| Crystal | Space group | System | Method | Remark | Result |
|---|---|---|---|---|---|
| tetragonal Ag4Si3 | I4mm, #107 | in the unit cell of Ag4Al3 | BEEF-vdW | doubtful | density of states N(E) averaged over approximately EF ± 0.2 eV 0.364 states/eV per atom |
| orthorhombic AlTi2 | Cmcm, #63 | - | LDA+SOC | - | density of states N(E) averaged over approximately EF ± 0.2 eV 0.958 states/eV per atom |
| tetragonal RuBaPF | P4/nmm, #129 | ε = +2% along [100], all other strain components zero | GGA-PBEsol | - | density of states N(E) averaged over approximately EF ± 0.2 eV 0.319 states/eV per atom; strain energy Es 3.570 meV atom⁻¹; σ_uniaxial (tensile > 0) 3.088 GPa |
| cubic GaAu2Mg | Fm-3m, #225 | - | HSE06 hybrid DFT | - | density of states N(E) averaged over approximately EF ± 0.2 eV 0.222 states/eV per atom |
| LaZnGa3 | I-4m2 | +3.6% shear strain between [100] and [001] | GGA-PBEsol | - | density of states N(E) averaged over approximately EF ± 0.2 eV 0.262 states/eV per atom; strain energy Es 1.497 meV atom⁻¹; σ_shear 1.194 GPa |
| 1T-NbS2 | - | ε = -1.5% along [0001], all other strain components zero | mBEEF | - | density of states N(E) averaged over approximately EF ± 0.2 eV 0.603 states/eV per atom; average vF 4.496 10⁵ m/s |
| rhombohedral In4BN4As | R3m, #160 | - | r²SCAN+rVV10 | - | density of states N(E) averaged over approximately EF ± 0.2 eV 0.155 states/eV per atom |
| hexagonal SnAuSc | P-6m2, #187 | - | WC | - | density of states N(E) averaged over approximately EF ± 0.2 eV 0.518 states/eV per atom; average vF 4.948 10⁵ m/s |